PtRh2Cu (Cmmm) / hybrid DFT (HSE06) / volume: 13.7 Å³/atom
tetragonal Ba₂BrGaO₃ (P4/nmm) / hybrid DFT (HSE06) / electron effective mass: 0.37 m_e
KNa2ZnH5 (Immm) / TASK / calculated smallest direct gap: 3.572 eV
tetragonal Mn₃Pt (P4mm) / DFT (LDA) (remark: not the ground state) / formation energy: -0.08 eV/atom
triclinic CuO₆V₂ (P1̄), -1% [001] uniaxial strain / rev-vdW-DF2+U / magnetic moment: 0.11 μB/atom
Nb4CuSn (I422) / DFT (PBEsol) / volume: 17.5 Å³/atom
rhombohedral Ba₂LaO₆Ta (R3̄), under biaxial strain of -2% in the (0001) plane / vdW-DF2 / volume: 17.0 Å³/atom
tetragonal Au₃Mg₄Nb₂Pd₃ (I4/mmm) / r2SCAN+D3(BJ)+SOC / volume: 16.1 Å³/atom